DFT results

* TiPtS2Se2 [P-3m1, No. 164], under 6 GPa: rVV10 lowest optical phonon at the zone centre (negative if imaginary) 52.48 cm⁻¹